GaN, P incorporated on the N sublattice adjacent to a H interstitial defect, charge 0, spin 1/2, about Cs symmetry, nucleus: Ga with 3 N at 1.93 Å and 1 P at 2.22 Å, 2.51 Å from the atom with the most spin, mean of 2 alike by HSE06 (remark: this charge is never the stable one; the isotropic part lacks core polarization) => ⁶⁹Ga isotropic hyperfine coupling 111 MHz, ⁶⁹Ga anisotropic hyperfine parameter b (A∥ = a + 2b) 7.47 MHz